crystal	symmetry	system	expt.	functional	calculated band gap [eV]
α-KH$_{2}$N	-	-	-	GW (G0W0 from PBE)	4.37
Si$_{3}$C$_{2}$Ge(100) surface	Imm2	9.4 Å film	-	DFT-PBEsol	0.51
antifluorite disodium selenide	-	-	-	DFT-PBEsol	1.99
corundum-type In2O3	R-3c	(0001) surface, 14.6 Å film	bulk In2O3 (corundum (α), R-3c): optical gap 3.7 eV	HSE06@PBE	2.66
3C-gallium monophosphide(110) surface	-	5.8 Å film	bulk GaP (cubic, F-43m): band gap 2.26 eV (300 K)	PW91	0.56
SnGe$_{2}$N$_{4}$	P2$_{1}$/m	-	-	RPBE	1.24
PbSnSeTe(11-20) surface	R3m	4.5 Å film	-	HSE06@PBE	1.58
SnSiC2	R3m	-	-	HSEsol	1.67